Computed values

| compound | symmetry | theory | index of refraction for a-polarized light (589 nm) | n (E ∥ b, λ = 589 nm) | c-axis refractive index at 589 nm |
|---|---|---|---|---|---|
| Sr2SiSe4 | Pnma, No. 62 | r2SCAN+rVV10 shifted to the HSE06 gap | 2.22 | 2.22 | 2.25 |